DFT results

When low-density amorphous InGaZnO4 (5.24 g/cm³) with one O atom replaced by F (mean over 3 sites with 1 In + 1 Ga + 1 Zn around the replaced O) is calculated with hybrid DFT (HSE06) (remark: a learned potential made the glass; not checked against measurements), the reaction energy ΔE for V_O (charge 0) + ½F2 → filled site (charge +1) with E_F at the conduction band minimum (negative if favourable) is -3.96 eV.